Q: What does DFT (r2SCAN) give for As at the O position in monoclinic hafnium dioxide in P2_1/c (in its lowest form at each charge) (remark: not checked against measurements)?
A: The transition level above valence band (+1/-1) is 2.74 eV, the pressure coefficient of the transition level's height above the valence band (+1/-1) is -5 meV/GPa and the pressure coefficient of the transition level's depth below the conduction band (+1/-1) is 10 meV/GPa.